Simulation summary

When Sn4S5Te2Se (space group Cm) is calculated with PBE+D3(BJ), the electronic DOS in a window of about ±0.4 eV centered on the Fermi energy is 0.154 states/eV per atom.

We ran DFT (r2SCAN) on a neutral Fe-on-Co antisite in Fe3Co2Ni (space group Cmmm) (24-atom cell) and found that its electronic DOS in a window of about ±0.4 eV centered on the Fermi energy is 0.650 states/eV per atom, its spin polarization ratio near the Fermi energy is -58.96 %, its total spin moment ms of the cell is 53.83 μ_B and its largest single-site spin moment (m_max) is 3.036 μ_B.

We ran rev-vdW-DF2 on GePBr (space group C2) (remark: doubtful) and found that its electronic DOS in a window of about ±0.4 eV centered on the Fermi energy is 0.125 states/eV per atom.

When Co_Mn in MnFe3 intermetallic (space group Cmmm) (25% Co substitution) is calculated with DFT (PBEsol) (remark: doubtful), the electronic DOS in a window of about ±0.4 eV centered on the Fermi energy is 1.033 states/eV per atom, the spin polarization ratio near the Fermi energy is 22.66 %, the total spin moment ms of the cell is 31.35 μ_B and the largest single-site spin moment (m_max) is 2.321 μ_B.

We ran DFT-LDA on the zirconium tantalum niobium nitride Zr2TaNbN4 (space group Pmm2) and found that its electronic DOS in a window of about ±0.4 eV centered on the Fermi energy is 0.346 states/eV per atom.

When a neutral Si-on-Sn antisite (site 2 of 2) in GeSi2C2Sn (space group P3m1) (36-atom cell) is calculated with DFT (PBE), the electronic DOS in a window of about ±0.4 eV centered on the Fermi energy is 0.132 states/eV per atom.

When Pb_Ga in PtInGa intermetallic (space group F-43m) (1 out of 8) is calculated with DFT (PBE), the electronic DOS in a window of about ±0.4 eV centered on the Fermi energy is 0.443 states/eV per atom.

We ran DFT (PBEsol) on Sc_Ti in titanium tantalum silicide TiTaSi4 (space group C2) (1 out of 5) and found that its electronic DOS in a window of about ±0.4 eV centered on the Fermi energy is 0.378 states/eV per atom.

When Cd_Ga in SrCu2Ga intermetallic (space group R-3m) (12.5% Cd substitution) is calculated with DFT (PBEsol), the electronic DOS in a window of about ±0.4 eV centered on the Fermi energy is 0.456 states/eV per atom.

We ran vdW-DF2 on a neutral Te vacancy (site 1 of 2) in Sn2S2SeTe (space group P1) (24-atom cell) and found that its electronic DOS in a window of about ±0.4 eV centered on the Fermi energy is 0.269 states/eV per atom.

When TaNbMo2Ir4Si4 (space group Pm) is calculated with RPBE, the electronic DOS in a window of about ±0.4 eV centered on the Fermi energy is 0.523 states/eV per atom, the spin polarization ratio near the Fermi energy is 1.92 % and the largest single-site spin moment (m_max) is 0.323 μ_B.

When Nb_W in hafnium tungsten nitride HfWN2 (space group P-6m2) (11.1% Nb substitution) is calculated with r²SCAN+rVV10, the electronic DOS in a window of about ±0.4 eV centered on the Fermi energy is 0.125 states/eV per atom.